Computed values

Task: estimate the HISS result for three-coordinated Ge defect (2 × Ge, 1 × O neighbors) near the interface of Ge(001) with GeO$_2$ (0.9 Å into the Ge from interface 1, total charge +1, reaction: Ge-H + H on an anion → bare Ge + H2) (remark: one path at one site in one model; not checked against measurements).
Answer: relative energy of the transition state (zero: isolated neutral dangling bond + gaseous H$_2$ + hole at the top of the Ge valence band) 0.23 eV and final-state energy relative to the isolated neutral dangling bond, gas-phase H$_2$ and a hole at the Ge VBM 0.07 eV

Q: What does r2SCAN give for a near-interface Ge dangling bond with three Ge back-bonds at Al$_2$O$_3$/Ge(001) (0.6 Å into the Ge from interface 2, the lower (001) face of Ge against Al2O3, total charge +1, reaction: Ge-H + H on an anion → bare Ge + H2) (remark: one path at one site in one model; a doubtful saddle; no saddle lies above both ends; a lower spin state wasn't relaxed; not checked against measurements)?
A: The relative energy of the transition state (zero: isolated neutral dangling bond + gaseous H$_2$ + hole at the top of the Ge valence band) is 0.52 eV.